Simulation summary

Calculations on AsP5Ta2V4 in No. 8 with r2SCAN meta-GGA yield a mean distance from V to its 6 nearest neighbours of 2.429 Å.
Calculations on O8Sn3V in No. 71 with r2SCAN meta-GGA yield a mean distance from V to its 6 nearest neighbours of 1.957 Å.
With r2SCAN meta-GGA, we obtain for C2CrN4Nb4V in No. 8 a mean distance from V to its 6 nearest neighbours of 2.137 Å and a mean distance from Cr to its 6 nearest neighbours of 2.135 Å.
Calculations on O5TaV in No. 2 with HSE06 hybrid DFT yield a mean distance from V to its 6 nearest neighbours of 1.906 Å.